DFT (LDA) predicts that In-substituted wurtzite AlN (33.3% cation-site substitution) ((0001) layer biaxially strained by +1%, one quasi-random Al32In16N48 structure, one polar domain) (remark: the same calculation in r2SCAN+rVV10 missed its lab check) has an effective piezoelectric coefficient d33,f of a clamped film along the film normal of 4.94 pm/V.
r2SCAN+rVV10 predicts that S at the coherent Cu(111)–2 ML h-BN interface (lowest-energy site, one solute atom per 0.66 nm², 1:1 surface unit cell match, twist angle 0°, BN strain 0.7% and 0.7%) (remark: an idealized interface, with no sites tried inside the BN) has a nearest Cu neighbor distance of the S solute of 2.53 Å, a nearest N neighbor distance of the S solute of 3.12 Å, a nearest B neighbor distance of the S solute of 3.38 Å, a net Bader charge of the S solute of -0.79 e and a Voronoi polyhedral volume of the S solute atom of 14.4 Å3.
optB88-vdW//rev-vdW-DF2 gives AlB2-type TaB2 in P6/mmm, #191 (remark: not checked against measurements) a ΔE_f of -0.60 eV per atom. When it is measured, the formation enthalpy is -52 kcal/mol, or -0.752 eV/atom (hexagonal).
r2SCAN + Landauer transport predicts that an interstitial oxygen impurity at the (131) twin interface in C54 TiSi2 (solute density 2.74 per nm², axis labels chosen so that a < b < c) (remark: this method missed its lab check on pure metals' clean boundaries; may not be converged) has a solute-induced increase in specific grain boundary resistance of -0.13 fΩ m², a Sharvin-corrected specific resistance of 1.81 fΩ m², an average electron reflection coefficient of 53.1 % and a Landauer conductance per unit area of 0.2928 ×10¹⁵ S/m².